Computed values

MoReAl2Si2 (P4mm) | r2SCAN | heat of formation: -0.42 eV/atom